Na3Y4AgSe6S2 [R-3m] | r²SCAN | B_0 48 GPa
PtTa4Zn2 [Cmmm], neutral Zn monovacancy, Zn-rich | r²SCAN | formation energy 2.4 eV